- intermetallic ScV3Ru4 in P4/mmm, no. 123: MACE-MPA-0 (machine-learned potential) VRH shear modulus G 90.34 GPa, VRH Young's modulus 239.1 GPa, C11 353.4 GPa, C12 166.1 GPa, C13 166.3 GPa, C33 327.9 GPa
- intermetallic CaLa2Ru in P4/mmm, no. 123: PET-OMat-S (machine-learned potential) VRH shear modulus G 9.26 GPa, VRH Young's modulus 25.36 GPa, C11 66.78 GPa, C12 16.58 GPa, C13 20.57 GPa, C33 44.22 GPa